Calculated properties

formula	symmetry	case	method	remark	result	experiment
CaAuP	P6$_3$/mmc, No. 194	-	r2SCAN + spin-orbit coupling	The undoped crystal's own electrons and holes change the coefficient by 10 μV/K or more up to 10²⁰ per cm³ at 300 K, up to 10²⁰ at 600 K and up to 10²⁰ at 900 K, and the second set's often at heavier doping and lower temperature too. Those values, of which some even have their sign reversed, hang on the overlap, and on giving electrons and holes the same relaxation time. r2SCAN can close a real gap	undoped Seebeck coefficient (300 K) -3 μV/K; undoped Seebeck coefficient (600 K) -27 μV/K; undoped Seebeck coefficient (900 K) -35 μV/K	-
Ag$_6$PtF$_{12}$	R-3, No. 148	-	DFT-r2SCAN	-	calculated band gap 0.00 eV	-
SrGaAlSe4	P4/nbm	at a temperature of 300 K	r2SCAN+rVV10	-	median free path (heat carriers) 24 nm; median speed (heat carriers) 2.0 km/s; median lifetime (heat carriers) 12 ps	-
MgInAlF6	P312	electrons	r2SCAN + spin-orbit coupling	-	highest power factor over relaxation time (300 K) 13 ×10¹⁰ W/(m K² s); highest power factor over relaxation time (600 K) 33 ×10¹⁰ W/(m K² s); highest power factor over relaxation time (900 K) 49 ×10¹⁰ W/(m K² s)	-
hexagonal WSi$_2$	-	-	DFT-r2SCAN	-	rms displacement along one axis at 298 K (W) 0.046 Å; rms displacement along one axis at 298 K (Si) 0.060 Å	-
Sc2(HPO3)3	P63/m	-	DFT-r2SCAN	-	static dielectric constant 5.8	-
MgMnSnO$_4$	Imma, No. 74	T = 300 K	r2SCAN+U	-	lattice thermal conductivity 18 W/(m K); isotopically pure lattice thermal conductivity 18 W/(m K); lattice thermal conductivity in 100 nm grains 7.8 W/(m K); lattice thermal diffusivity 6.7 mm²/s; isochoric heat capacity 2.65 MJ/(m³ K); heat capacity weighted anharmonic linewidth percent of frequency 1.3	-
Sr$_2$LaCu$_2$GaO$_7$	Ima2, No. 46	T = 300 K	DFT-r2SCAN	-	lattice thermal conductivity (a) 2.4 W/(m K); lattice thermal conductivity (b) 2.8 W/(m K); lattice thermal conductivity (c) 3.8 W/(m K)	-
Ca$_2$MgP$_2$	Cmc2$_1$, No. 36	T = 300 K	DFT-r2SCAN	-	frequency below which heat is carried in 100 nm grains (50%) 82 cm-1; frequency below which heat is carried in 100 nm grains (90%) 218 cm-1	-
MgO	R-3m, No. 166	T = 600 K	DFT-r2SCAN	-	frequency below which heat is carried in 100 nm grains (50%) 250 cm-1; frequency below which heat is carried in 100 nm grains (90%) 422 cm-1	-
BaHfF$_6$	Cmme, No. 67	electrons in the conduction band	r2SCAN + spin-orbit coupling	-	Seebeck coefficient at 600 K (doping 1e+18 per cm³) -770 μV/K; Seebeck coefficient at 600 K (doping 1e+19 per cm³) -572 μV/K; Seebeck coefficient at 600 K (doping 1e+20 per cm³) -375 μV/K; Seebeck coefficient at 600 K (doping 1e+21 per cm³) -188 μV/K	-
Bi2O2Se	C2/c	-	r2SCAN + spin-orbit coupling	The undoped crystal's own electrons and holes change the coefficient by 10 μV/K or more up to 10¹⁸ per cm³ at 900 K, and the second set's often at heavier doping and lower temperature too. Those values hang on the gap, and on giving electrons and holes the same relaxation time. r2SCAN usually makes a gap too narrow. HSE06 gives these bands a gap of 1.41 eV	undoped Seebeck coefficient (best conducting, 600 K) -541 μV/K; undoped Seebeck coefficient (best conducting, 900 K) -376 μV/K; undoped Seebeck coefficient (second, 600 K) -653 μV/K; undoped Seebeck coefficient (second, 900 K) -436 μV/K; undoped Seebeck coefficient (third, 600 K) -510 μV/K; undoped Seebeck coefficient (third, 900 K) -403 μV/K	-
Ba$_3$CoSb$_2$O$_9$	P-3m1, No. 164	-	r2SCAN+U	-	rms displacement at 298 K (O, c) 0.087 Å; rms displacement at 298 K (O, perpendicular to c) 0.087 Å	-
monoclinic Ba$_2$BiSbO$_6$	-	-	DFT-r2SCAN	-	highest polar longitudinal frequency 650 cm-1	-
tetragonal double perovskite Sr$_2$ZnWO$_6$	-	-	DFT-r2SCAN	-	static dielectric constant 28.5	Sr(Zn0.5W0.5)O3 (alloy, P21/c): static permittivity 27.5 (ceramic, at microwave frequency)
Ag6MgF8	R-3	-	DFT-r2SCAN	without LO-TO splitting	highest zone-center phonon frequency 435 cm-1	-